DFT results

According to r2SCAN-D4//ωB97X-D3(BJ), the pre-reactive complex for the protonolysis reaction BBr3 + HN(CH3)2 → BBr2N(CH3)2 + HBr in the gas phase (multiplicity: singlet) (remark: not checked against measurements) has an enthalpy at 298 K relative to the separated reactants of -135.4 kJ/mol.
At the r2SCAN-D4//ωB97X-D3(BJ) level, the reactant complex of the gas-phase oxidative addition Ir(EtCp)(CO) + HCl → IrH(EtCp)Cl(CO) (spin multiplicity 3) (remark: not checked against measurements; strong spin-orbit coupling is left out) shows an enthalpy at 298 K relative to the separated reactants of -31.3 kJ/mol.
According to PBE0-D3(BJ)//ωB97X-D3(BJ), the product complex of the gas-phase protonolysis Ti(CH3CH(CH3)O)4 + HI → Ti(CH3CH(CH3)O)3I + CH3CH(CH3)OH (multiplicity: singlet) (remark: not checked against measurements) has an enthalpy at 298 K relative to the separated reactants of -75.4 kJ/mol.
According to PW6B95-D3(BJ)//ωB97X-D3(BJ), the pre-reactive complex for the protonolysis reaction SiH(CH3)(OH)2 + H2O → SiH(OH)3 + CH4 in the gas phase (multiplicity: singlet) (remark: not checked against measurements) has an enthalpy at 298 K relative to the separated reactants of -24.2 kJ/mol.
According to ωB97M-V//ωB97X-D3(BJ), the gas-phase product complex Al(N(CH3)2)2(CH3S)·HN(CH3)2 from the protonolysis Al(N(CH3)2)3 + CH3SH (multiplicity: singlet) (remark: not checked against measurements) has an enthalpy at 298 K relative to the separated reactants of -133.5 kJ/mol.
At the ωB97M-V//ωB97X-D3(BJ) level, the product complex for the gas-phase protonolysis reaction ZrF3I + HI → ZrF2I2 + HF (multiplicity: singlet) (remark: not checked against measurements) shows an enthalpy at 298 K relative to the separated reactants of 8.8 kJ/mol.
According to PBE0-D3(BJ)//ωB97X-D3(BJ), the product complex (PC) for the ligand exchange AlF3(g) + SiH(CH3)3(g) → AlHF2(g) + SiF(CH3)3(g) (multiplicity: singlet) (remark: not checked against measurements) has an enthalpy at 298 K relative to the separated reactants of -74.8 kJ/mol.
At the PW6B95-D3(BJ)//ωB97X-D3(BJ) level, the exit-channel complex of the gas-phase reaction Co(acac)2 + BCl3 → Co(acac)Cl + BCl2OC(CH3)(CHC(CH3)(O)) (quartet; acac: acetylacetonate) (remark: not checked against measurements) shows an enthalpy at 298 K relative to the separated reactants of -145.7 kJ/mol.
According to PW6B95-D3(BJ)//ωB97X-D3(BJ), the product complex of the gas-phase ligand exchange Co(Me-amd)2 + Al(CH3)3 → Co(Me-amd)(CH3) + Al(Me-amd)(CH3)2 (quartet; Me-amd: N,N'-dimethylacetamidinate) (remark: not checked against measurements) has an enthalpy at 298 K relative to the separated reactants of -161.4 kJ/mol.
According to ωB97M-V//ωB97X-D3(BJ), an intermediate of the gas-phase reaction Hf(CH3O)3Cp + SiH(OSiH3)3 → HfH(CH3O)2Cp + Si(OCH3)(OSiH3)3 (singlet, with both the old and the new bonds; second reactant: a molecular model of a hydride; surface modeled: silica) (remark: not checked against measurements) has an enthalpy at 298 K relative to the separated reactants of -19.6 kJ/mol.
According to PBE0-D3(BJ)//ωB97X-D3(BJ), the product complex of the gas-phase protolysis Co(EtCp)2 + HI → Co(EtCp)I + EtCpH (doublet; EtCpH: 1-ethylcyclopentadiene) (remark: not checked against measurements) has an enthalpy at 298 K relative to the separated reactants of -62.1 kJ/mol.
At the PW6B95-D3(BJ)//ωB97X-D3(BJ) level, an intermediate in the gas-phase formation of IrH(CO)3 and SiH3SiH2Cl from IrCl(CO)3 and Si2H6 via ligand exchange (singlet, Ir–Cl not yet broken, Ir–H already formed, no other reacting bond present) (remark: not checked against measurements) shows an enthalpy at 298 K relative to the separated reactants of -48.1 kJ/mol.
According to ωB97M-V//ωB97X-D3(BJ), the reactant complex of the gas-phase protolysis Co(tmeda)Cl2 + (CH3)3CNH2 → Co((CH3)3CNH)(tmeda)Cl + HCl (quartet; tmeda: tetramethylethylenediamine) (remark: not checked against measurements) has an enthalpy at 298 K relative to the separated reactants of -58.2 kJ/mol.
At the r2SCAN-D4//ωB97X-D3(BJ) level, the reactant complex of the gas-phase abstraction Rh(EtCp)(CO)2 + Br → Rh(cyclo[C(CHCH3)CHCHCHCH])(CO)2 + HBr (doublet) (remark: not checked against measurements) shows an enthalpy at 298 K relative to the separated reactants of -118.4 kJ/mol.
At the r2SCAN-D4//ωB97X-D3(BJ) level, the pre-reactive complex for the protonolysis reaction AlH(CH3)2 + PH3 → AlH(CH3)(PH2) + CH4 in the gas phase (multiplicity: singlet) (remark: not checked against measurements) shows an enthalpy at 298 K relative to the separated reactants of -51.0 kJ/mol.
According to r2SCAN-D4//ωB97X-D3(BJ), the pre-reactive complex for the protonolysis reaction Mo(OH)Cl4 + H2O → Mo(OH)2Cl3 + HCl in the gas phase (spin multiplicity 2) (remark: not checked against measurements) has an enthalpy at 298 K relative to the separated reactants of -54.0 kJ/mol.
At the r2SCAN-D4//ωB97X-D3(BJ) level, the product complex (PC) for the ligand exchange GaHF2(g) + BH3(g) → GaH2F(g) + BH2F(g) (multiplicity: singlet) (remark: not checked against measurements) shows an enthalpy at 298 K relative to the separated reactants of -153.0 kJ/mol.
According to ωB97M-V//ωB97X-D3(BJ), the reactant complex (RC) for RhCl3 + (CH3)2NNH2 → Rh(CH3N(CH3)NH)Cl2 + HCl (protolysis, gas phase) (multiplicity: singlet) (remark: not checked against measurements; a ground state's spin is unsure) has an enthalpy at 298 K relative to the separated reactants of -192.4 kJ/mol.
According to PW6B95-D3(BJ)//ωB97X-D3(BJ), the pre-reactive complex for the protonolysis reaction InF3 + PH3 → In(PH2)F2 + HF in the gas phase (multiplicity: singlet) (remark: not checked against measurements) has an enthalpy at 298 K relative to the separated reactants of -80.9 kJ/mol.
At the ωB97M-V//ωB97X-D3(BJ) level, the product complex of the gas-phase protonolysis Zr(N(CH3)2)4 + HCl → Zr(N(CH3)2)3Cl + HN(CH3)2 (multiplicity: singlet) (remark: not checked against measurements) shows an enthalpy at 298 K relative to the separated reactants of -184.7 kJ/mol.
According to r2SCAN-D4//ωB97X-D3(BJ), an intermediate of the gas-phase ligand exchange WH2Cl4 + BH3 → WH3Cl3 + BH2Cl (singlet, with both the old and the new bonds) (remark: not checked against measurements) has an enthalpy at 298 K relative to the separated reactants of -123.1 kJ/mol.
At the r2SCAN-D4//ωB97X-D3(BJ) level, an intermediate of the gas-phase ligand exchange SnCl2 + Al(C2H5)3 → Sn(C2H5)Cl + Al(C2H5)2Cl (singlet, with both the old and the new bonds) (remark: not checked against measurements) shows an enthalpy at 298 K relative to the separated reactants of -96.6 kJ/mol.
According to ωB97M-V//ωB97X-D3(BJ), the product complex (PC) for the ligand exchange Ti(CH3)3I(g) + Al(CH3)3(g) → Ti(CH3)4(g) + Al(CH3)2I(g) (multiplicity: singlet) (remark: not checked against measurements) has an enthalpy at 298 K relative to the separated reactants of -29.3 kJ/mol.
At the PBE0-D3(BJ)//ωB97X-D3(BJ) level, the product complex of the gas-phase ligand exchange SiH3N(CH3)2 + Ga(CH3)3 → SiH2(CH3)(N(CH3)2) + GaH(CH3)2 (multiplicity: singlet) (remark: not checked against measurements) shows an enthalpy at 298 K relative to the separated reactants of -91.1 kJ/mol.